Calculations on trigonal Ga3P2Sb(11-20) surface in P3m1 (slab thickness = 4.0 Å) with PET-OMAD-S (machine-learned potential) yield a surface energy γ of 0.54 J m⁻².